Calculated properties

1. monoclinic ZrO2 (space group P2_1/c), hydrogen in an interstitial position, ground-state configuration in each charge state: DD-r²SCAN (remark: not checked against measurements) relaxation volume (charge -1, Fermi level at the valence band top) 4.5 Å³, relaxation volume (charge -1, Fermi level at the conduction band bottom) 4.2 Å³, slope of the formation energy with tensile biaxial strain in the (001) plane (charge -1, Fermi level at the valence band top) -86 meV/%, slope of the formation energy with tensile strain under uniaxial stress along [100] (charge -1, Fermi level at the valence band top) -89 meV/%
2. B-doped (21-31) twin boundary in hcp Ru, interstitial occupancy, solute areal density of 1.07×10¹⁴ cm⁻²: LAK + Landauer transport (remark: the same calculation in r2SCAN missed its lab check on pure metals' clean boundaries; may not be converged) specific resistance added to the clean boundary's -0.018 fΩ m², specific resistance 0.761 fΩ m², mean electron reflection probability 53.6 %, Landauer conductance per area 0.7049 ×10¹⁵ S/m²
3. H_i in amorphous InGaZnO4, q = -1, O–H group with O–Ga = 1.88, 2.06 Å, O–In = 2.57 Å, H···O = 1.55 Å to the next O: r²SCAN (remark: a learned potential made the glass; this method's wavenumbers just missed their lab check) harmonic O-H stretch wavenumber 2739 cm-1, O-H bond length 1.015 Å, Bader charge of H 0.63 e
4. Cu (space group Fm-3m), freestanding nanowire (growth direction [100], diameter 0.61 nm), 9 atoms/cell: r²SCAN (remark: this method missed its lab check on elements' work functions) work function 4.26 eV
5. TaAl3 (space group I4/mmm), native aluminum interstitial, D0_22 structure: RPBE + defect scattering theory (remark: not checked against measurements; only the initial slope, as a whole at.% may add far less; may not be converged with the cell's size; a host atom left its site as it relaxed; spin-orbit coupling would change it) residual resistivity in the dilute limit (averaged over directions) 26.9 μΩ cm per at.%
6. 3C-SiC (space group F-43m), silicon-site vacancy, 3C polytype, charge +1, spin 1/2, about C2v symmetry, nucleus: C with 4 Si at 1.89 to 1.90 Å, 2.94 Å from the atom with the most spin, mean of 4 alike: r²SCAN on HSE06 geometries (remark: a lower, rearranged state exists; the state is in doubt; may be spin-contaminated; in a test radical the isotropic part was over 25% off the all-electron value) isotropic ¹³C hyperfine coupling a 18.0 MHz, axial ¹³C hyperfine coupling b (A∥ = a + 2b) 4.14 MHz
7. hydroxylated α-Al2O3(0001), with 15.3 bridging OH per nm², band of the C-H stretch of CH bonded to two C (the higher in wavenumber of 2 such; one mode per cell) at the reacting site after the step O-H* + Hf(MeCp)2Me(OMe) → O-Hf(MeCp)2(OMe)* + CH4, 1.4 nm² cell: rev-vdW-DF2 (remark: such values missed their lab check in r2SCAN+rVV10; the product may have lower forms) harmonic wavenumber 3140 cm-1
8. sinoite (Si2N2O), copper at the silicon position, charge 0, spin 3/2, about C1 symmetry, nucleus: N with 2 Si at 1.68 to 1.69 Å and 1 Cu at 1.87 Å, 1.87 Å from the atom with the most spin: r²SCAN on HSE06 geometries quadrupole coupling eQVzz/h of ¹⁴N -1.89 MHz, net spin on the atom (in its Voronoi cell) 0.306 electrons